Simulation summary

formula	case	method	remark	result
reaction Ir(Me-amd)(CO)2(g) → Ir(s) + 1/2 CH3CHNCH3(g) + 1/2 CH3NCCH2(g) + CH2NH(g) + 2 CO(g)	Me-amd: N,N'-dimethylacetamidinate	optB88-vdW//rev-vdW-DF2	this method missed its lab check, putting depositions too far uphill	ΔE_elec of reaction 3.09 eV; reaction free energy ΔG(T = 200 °C, pi = 1 bar for each gas) 0.71 eV; reaction free energy ΔG(T = 300 °C, pi = 1 bar for each gas) 0.27 eV; reaction free energy ΔG(T = 400 °C, pi = 1 bar for each gas) -0.16 eV
stepped (0001̄) surface of 4H-SiC (bilayer step height), all other surface sites capped by H	reaction CH3* + H* → CH4(g) (recombinative desorption) at an atom of a step's edge and a top atom bonded to it (Si-CH3 and C-H), 2.62 nm² cell	rev-vdW-DF2//r²SCAN+rVV10	r2SCAN+rVV10 missed its lab check on barriers	forward activation energy 3.28 eV; reverse reaction barrier relative to the adsorbed product state 1.04 eV
polar orthorhombic (Pca21) HfO2 with Y on 6.25% of the cation sites and Nb on 6.25% of the cation sites	(001) film at 0% biaxial strain, one quasi-random Hf28Y2Nb2O64 cell, single domain, axis 1 the long one and 3 along the polarization as counted from fluorite	r²SCAN+rVV10	not checked against measurements	effective piezoelectric coefficient d33,f of a clamped film along the film normal -3.72 pm/V
amorphous Si₃N₄, surface groups: 4.3 NH₂/nm² + 4.3 NH/nm²	reaction ZrCp(NMe2)3 → ZrC11H23N3* (in which the surface's N-Si bond parts; ZrCp(NMe2)3 = (cyclopentadienyl)tris(dimethylamido)zirconium), 1.16 nm² cell	r²SCAN+rVV10	one patch of a glass that a learned potential made; the slab has a lower form	N–Si separation at the saddle point for the bond that forms 2.48 Å; dTS(N–Si) of the bond cleaved in the reaction 2.35 Å; lower bound on the magnitude of the imaginary vibrational frequency at the transition state 237 1/cm